Calculated properties

With ωB97M-V without VV10//ωB97X-D3(BJ), we obtain for gaseous Mg(O2CH)2 (name: bis(formato)magnesium) (remark: not checked against measurements) a mean electronic polarisability at zero frequency of 7.41 Å^3.
With HSE06 ΔSCF on r2SCAN geometries, we obtain for Si on Hf's site next to Sn on Hf's site in monoclinic HfO2 in P21/c (charge 0, atom: O with 1 Si at 1.67 Å, 1 Sn at 2.07 Å and 1 Hf at 2.11 Å, 1.7 Å from the defect) (remark: such values missed their lab check) an oxygen 1s core-electron binding energy minus its value at the same site in the defect-free lattice of 1.25 eV and an O 1s BE shift referenced to the mean over O sites in the pristine host of 0.99 eV.
Calculations on an O vacancy (charge +1; the missing O was bonded to 2 In and 2 Zn; nearest metals Zn at 1.7 Å, In at 2.3 Å, In at 2.8 Å, Zn at 3.1 Å and Ga at 3.1 Å) in amorphous multicomponent oxide with In, Ga and Zn cations in a mole ratio of 1:1:2 with LAK on r2SCAN geometries (remark: not checked against measurements; a learned potential made the glass; it may ionize in a larger cell; this form is never the stable one in HSE06) yield a second-moment width √M2 of the full In, Ga and H ESR hyperfine envelope of 253.1 mT, a second-moment width √M2 of the full In, Ga and H ESR hyperfine envelope omitting the nucleus with the largest share of M2 of 18.8 mT and a spin participation ratio (as a fraction of a cell of about 160 atoms) of 0.067.
With r2SCAN ΔSCF, we obtain for a Zn atom (neighbours O at 1.97, 1.97, 2.03 and 2.06 Å; nearest metal In at 3.07 Å) in amorphous In-Ga-Zn oxide (In:Ga:Zn = 1:1:4) (defect-free, quenched sample 2) (remark: not checked against measurements; a learned potential made the glass) a core-electron binding energy shift ΔCEBE of Zn 2p from the Zn mean in the defect-free film of 0.19 eV.
Calculations on lone K atom on a one-layer-thick, defect-free h-BN membrane without a substrate with rev-vdW-DF2 on r2SCAN+rVV10 geometries (remark: not checked against measurements) yield a cross-layer diffusion barrier starting at the landing site of 10.82 eV.
With r2SCAN+rVV10, we obtain for the reaction Al-N + NH3 → Al-NH2 + H-N of one molecule with one Al-N bond in amorphous AlN (at one 1.84 Å bond picked as typical, with the attacked Al bonded to 4 N, and the leaving N to 4 Al at angles of 85°, 126° and 129° to the bond, before the molecule comes) (remark: a learned potential made the glass) a Bader charge on the attacked Al atom of 2.41 e and a Bader charge of the leaving nitrogen of -2.40 e.
With binary-encounter-Bethe (BEB) theory on Hartree-Fock orbitals with an ωB97M-V threshold, we obtain for gaseous PO2 (name: phosphorus dioxide) (remark: not checked against measurements) a kiz (Maxwellian, Te = 2 eV) of 3e-17 m³/s, a kiz (Maxwellian, Te = 3 eV) of 3.8e-16 m³/s, a kiz (Maxwellian, Te = 5 eV) of 3.6e-15 m³/s and a kiz (Maxwellian, Te = 10 eV) of 2.5e-14 m³/s.
Calculations on the reaction IrCp(CO)2* → IrCp(CO)* + CO* on Ir(111) with rev-vdW-DF2 yield a length of the breaking Ir-C bond in the transition state of 2.41 Å, a ν_imag of the transition state (magnitude, slab frozen) of 79 cm⁻¹, a Bader charge on the adsorbate in the transition state (net) of 0.06 e and a change in forward activation energy on including zero-point energy of 0.04 eV.